Calculated properties

crystal & space group & system & theory & remark & γ$_{surf}$ [J m-2] \\
\hline
CrB-type HfNi(010) surface & - & nonmagnetic calculation & r2SCAN & - & 1.81 \\
Mn-Co-Al compound Mn$_{2}$CoAl & F$\bar{4}$3m & (100) facet & r2SCAN & - & 2.22 \\
Y-Cu-Ga compound Y$_{3}$Cu$_{2}$Ga$_{9}$ & Immm & (001) facet & r2SCAN & - & 1.15 \\
Hg$_{12}$Cd$_{11}$AuO$_{24}$ (mercury cadmium gold oxide) & C2/m & (10$\bar{1}$) facet & r2SCAN & - & 0.62 \\
Zn3Mn9O16 & P-4m2 & (001) surface & r2SCAN & - & 0.85 \\
K$_{2}$SeO$_{3}$(0001) surface & P$\bar{3}$ & - & r2SCAN+rVV10 & may be polar & 0.70 \\
6H-Ba$_{4}$Ta$_{2}$O$_{9}$(10$\bar{1}$4) surface & P6$_{3}$/m & - & r2SCAN & - & 0.74 \\
Dy$_{2}$Ta$_{3}$Ge$_{4}$ (dysprosium tantalum germanide) & P2$_{1}$/c & (011) facet & r2SCAN & - & 1.85 \\